compound & symmetry & system & lab value & theory & remark & result \\
\hline
rhombohedral magnesium orthotellurate (Mg3TeO6) & R-3, No. 148 & (10-10) surface plane & - & r²SCAN & - & surface energy per unit area 1.5 J/m^2 \\
H–Si–Si(CH2)–H dimers & - & - & - & Quantum ESPRESSO (PBE, equivalent core) & - & Si 2p XPS shift of the right-hand atom 0.19 eV \\
orthorhombic silver selenate (Ag2SeO4) & Fddd, No. 70 & - & - & r²SCAN & - & theoretical density 5.77 g cm⁻³; energy relative to competing phases -52 meV/atom; cohesive energy 3.32 eV per atom \\
TlBiO2Cl2 & Pmma & no spin & - & optB86b-vdW & - & volume per atom 18 A^3/atom \\
Hf2SiAs3 & P-4m2 & - & - & GGA-PBEsol & - & volume per atom 18 A^3/atom \\
CsCl-type ruthenium monosilicide & - & - & RuSi (phase not stated): formation enthalpy -67 kJ/mol (298 K) & r²SCAN & - & enthalpy of formation -0.7 eV per atom \\
orthorhombic NaScBr3F & Cmmm, No. 65 & - & - & r2SCAN+rVV10 & - & enthalpy of formation -2.4 eV per atom \\
rhombohedral Ca3Mg2Sb2Te2 & R-3m, No. 166 & H_i center & - & the study of a defect (r2SCAN, against HSE06's band edges) & - & defect formation energy at mid-gap under the most favorable growth conditions 1.89 eV; formation energy of interstitial H⁺ with the Fermi level at the valence band maximum 1.25 eV \\
(Mg, O)-codoped AlN (10^17.9 and 10^18.5 cm⁻³, respectively) grown at 900 °C with anion share 1 under a hydrogen partial pressure of 10^0 bar and post-annealed at 850 °C & - & - & - & VASP (PBEsol) & hydrogen from H2 or its compound with the anion, whichever gives it the lower chemical potential & acceptor depth 0.253 eV \\
HfO2: the (−111) surface of monoclinic HfO2 with 1 C, 2 F and 3 H added, structure b0b375 & - & - & - & our DFT code (PBEsol) & - & net change in energy since the start -0.47 eV \\
Hg3PCl3 & R-3m & - & - & r2SCAN+rVV10 & - & theoretical density 6.80 g cm⁻³; energy relative to competing phases 33 meV/atom; cohesive energy 2.01 eV per atom \\
rhombohedral Sr3NdNi4 & R-3m, No. 166 & - & - & r²SCAN & - & theoretical density 4.82 g cm⁻³; energy relative to competing phases 47 meV/atom; total density of states (TDOS) at EF 0.69 per eV per atom \\
Pd deposited on Pd(100) at 325 K at a rate of 0.003 ML/s & - & - & - & PBE barriers and bonds in kinetic Monte Carlo & - & log₁₀ of the island density N in cm⁻² 12.89; exposed seed fraction at a nominal coverage of 1 ML 15.2 % \\
trigonal EuSi2S2 & P-3m1, No. 164 & - & - & r²SCAN & - & maximum local magnetic moment 6.74 Bohr magnetons; magnetization 0.68 T; magnitude of the spin polarization at the Fermi level 77 %; ferromagnetic stabilization energy relative to the lowest competing magnetic order 4.2 meV per magnetic atom \\
WSi2O7 & P2 & - & - & r2SCAN+rVV10 & - & enthalpy of formation -2.7 eV per atom \\
AgCuBeI4 & I-4 & - & - & r²SCAN & - & theoretical density 5.18 g cm⁻³; energy relative to competing phases 13 meV/atom; cohesive energy 2.65 eV per atom \\
NaLi3H4 & Pm-3m & - & - & r²SCAN & - & volume per atom 10 A^3/atom \\
orthorhombic lead(II) iodide (PbI2) & Pnnm, No. 58 & - & PbI2 (hexagonal, P-3m1): band gap 2.32 eV (298 K) & HSE & - & calculated smallest direct gap 2.87 eV \\
tetragonal La5Tl2 & I4/mmm, No. 139 & - & - & GGA-PBE & - & calculated bandgap 0.0 eV \\
ZrPd2P2 & P-3m1 & - & - & a learned potential, harmonic, on a structure that the potential relaxed and DFT didn't & - & frequency of the softest zone-centre optic mode with a machine-learning interatomic potential (negative when imaginary) 119 1/cm; maximum phonon frequency at Γ from a machine-learned interatomic potential (no NAC) 331 1/cm; lowest cell-doubling zone-boundary phonon frequency (MLIP, imaginary modes shown as negative) 68 1/cm; largest imaginary phonon frequency from a machine-learning potential (given as negative, 0 if none) 0 1/cm; phonon ω_max (MLIP) 375 1/cm; mean phonon frequency ⟨ω⟩ (MLIP) 201 1/cm \\
tetragonal YBi2O4I & P4/mmm, No. 123 & - & - & HSE06+D3 & - & calculated smallest direct gap 3.00 eV; theoretical density 8.28 g cm⁻³; energy relative to competing phases -79 meV/atom \\
α-sodium cobalt oxide & - & - & - & r²SCAN & - & total magnetic moment per atom 0.0 Bohr magnetons per atom \\
tetragonal LaNi2Ge2 & I4/mmm, No. 139 & - & - & r²SCAN & - & volume per atom 17 A^3/atom \\
10^16 cm⁻³ Li-doped ZnTe from growth at 720 °C and anion share 1 & - & - & - & HSE (33% exact exchange) defect and phase energies in mass action & - & log₁₀ solid solubility (cm⁻³) 19.74; supersaturation Δμ -1.02 eV \\